First-principles data

Si(100)-2×1 with the dangling bond of every dimer atom saturated by one H, etch step (*Si)2(*SiH)SiF + HF(g) → (*Si)(*SiH)SiF2 + *SiH (HF breaking the Si-Si back bond; biaxially strained by +2%), 1.23 nm² cell by HSE06-D3(BJ)//r2SCAN+rVV10 (remark: not checked against measurements) -> pre-reaction adsorption energy (negative = favorable) -0.33 eV, energy change on forming the product from the separated reactants -0.74 eV